GaInLu2N4 in #38 by HSE06 -> density 8.125 g cm⁻³, average nearest-neighbor distance ⟨d_NN⟩ 2.080 Å, a 3.512 Å, lattice constant b 7.038 Å, c-axis lattice parameter 9.765 Å, mean distance d_avg of the 4 nearest atoms from the Lu site 2.187 Å
NO2 in #2 by SevenNet-l3i5+D3(BJ) (machine-learned potential) -> lowest zone-center optical phonon frequency (negative if imaginary) 84.42 cm-1